Computed values

crystal & space group & system & functional & remark & substitutional energy [eV] \\
\hline
YAgF4 & R-3m & lead substitutional on yttrium, 1 out of 4 & DFT (PBE) & - & 7.96 \\
CuPt-ordered Ga2AsSb & R3m & P substituting for As, 1 in 7 & DFT (PBE) & doubtful: it includes the strain energy of another functional's geometry & -0.03 \\
chalcopyrite CuGaSe2 & I-42d & silver substitutional on copper, 1 out of 8 & SevenNet-l3i5 (machine-learned potential) & - & 0.28 \\
ordered Mg0.5Zn0.5Sn0.5Ge0.5O3 & R3 & aluminum substitutional on zinc, 1 out of 4 & optB88-vdW & doubtful: it includes the strain energy of another functional's geometry & -2.38 \\
ordered Cd0.5Zn0.5S0.5Se0.5 & R3m & silver substitutional on zinc, 1 out of 7 & PET-OMAD-S+D3(BJ) (machine-learned potential) & - & 1.54 \\
ordered Hf0.5Zr0.5SiS & P4mm & tin substitutional on zirconium, 1 out of 4 & DFT (PBEsol) & doubtful & 4.84 \\
IrAl2 & P4/mmm & iron substitutional on aluminum, 1 out of 16 & SevenNet-l3i5 (machine-learned potential) & - & 0.95 \\
GeSi5 & C2/m & antimony substitutional on silicon (site 2 of 5), 1 out of 30 & DFT (PBEsol) & doubtful & 0.78 \\